Simulation summary

ordered W0.5Mo0.5Se2, 2D sheet, biaxial in-plane strain ε = -0.8%
functional: PBE
remark: doubtful
electron effective mass m*: 0.68 m0

2H-tungsten diselenide [P63/mmc]
functional: PBE
electron effective mass m*: 0.44 m0

Hf2Zr2SnS10 [P-3m1], +1.5% biaxial strain in the (0001) plane, other dimensions held
functional: PBE+D3(BJ)
electron effective mass m*: 0.62 m0

Cs2BiAsO4 [C2]
functional: r2SCAN
electron effective mass m*: 0.87 m0

24R-silicon carbide, external pressure of 4 GPa
functional: PBE
electron effective mass m*: 0.46 m0
measured: SiC (α, wurtzite, P63mc) at ambient pressure: electron mass = 0.6 m_e

K3S2O [P3], +0.8% biaxial strain parallel to (0001)
functional: PBE
electron effective mass m*: 0.47 m0

magnesium metagermanate (MgGeO3) [I4/mcm]
functional: LAK
electron effective mass m*: 0.32 m0

SnGeCO [R3m]
functional: PBEsol
electron effective mass m*: 0.25 m0

ZnInPS [R3m]
functional: PBEsol
electron effective mass m*: 0.11 m0

ScInGa2O6 [R3]
functional: PBE
electron effective mass m*: 0.29 m0

Rb2CdSe2O6 [R-3m]
functional: PBE
electron effective mass m*: 0.60 m0

Hf2Zr3S7Se3 [P3m1]
functional: GLLB-SC
electron effective mass m*: 0.71 m0

cadmium indium selenide (CdIn2Se4) [P-42m]
functional: mBJ
electron effective mass m*: 0.21 m0
measured: electron mass = 0.15 m_e (α, 300 K, thermoelectric power)

W2Se3Te, sheet, +0.8% biaxial strain in its plane
functional: RPBE
electron effective mass m*: 0.36 m0

InGaScAlO6 [R3], -1% uniaxial strain along [0001]
functional: LDA
electron effective mass m*: 0.36 m0

ordered In0.5Al0.5N [P3m1], under uniaxial strain of +3% in the [0001] direction, other dimensions fixed
functional: PBE+D3(BJ)
electron effective mass m*: 0.11 m0

Al5PAs2Sb2 [Cm], +2.4% uniaxial strain along [001], other dimensions held
functional: PBE+D3(BJ)
remark: doubtful
electron effective mass m*: 0.37 m0

SnGe5Se2Te4 [Cm], uniaxial [001] strain of -2%
functional: PBE
electron effective mass m*: 0.22 m0

BaSrHfTiO6 [Pmmm]
functional: PBEsol
electron effective mass m*: 0.62 m0

ordered W0.5Mo0.5S2 [R3m], +2.25% biaxial strain in (0001), no Poisson relaxation
functional: r2SCAN
electron effective mass m*: 0.60 m0

LaYAl2O6 [Imm2], +3.6% shear strain between [001] and [100]
functional: PBEsol
electron effective mass m*: 0.83 m0

ordered InCl0.5Br0.5, 2D sheet
functional: GLLB-SC
electron effective mass m*: 0.37 m0

NaBiSSe [R3m]
functional: revPBE+D3(BJ)
electron effective mass m*: 0.21 m0

GeSiO4 [P21/c], +1.5% uniaxial strain along [001]
functional: r2SCAN
electron effective mass m*: 0.38 m0

AlTaO4 [Cmc21]
functional: PBEsol
remark: doubtful
electron effective mass m*: 2.17 m0

ZrSi3C4 [P3m1]
functional: PBE
electron effective mass m*: 0.24 m0

Bi3SbSe3Te3 [Pm]
functional: PBE+D3(BJ)
electron effective mass m*: 0.11 m0

GaNbC2 [P63mc]
functional: PBEsol
remark: doubtful: the gap is so narrow that the bands may be inverted
electron effective mass m*: 0.34 m0

PbAl2ZrO6 [R32]
functional: PBEsol
electron effective mass m*: 1.29 m0

ordered WS0.5Se1.5, 2D sheet, uniaxial ΔL/L0 = +2% along the in-plane direction orthogonal to a shortest lattice vector
functional: SCAN
electron effective mass m*: 0.29 m0

W3MoS4Se4 [P3m1]
functional: GFN1-xTB (tight binding)
electron effective mass m*: 1.01 m0

lead zirconate (PbZrO3) [P4mm], +2% biaxial strain parallel to (001)
functional: PW91
electron effective mass m*: 0.34 m0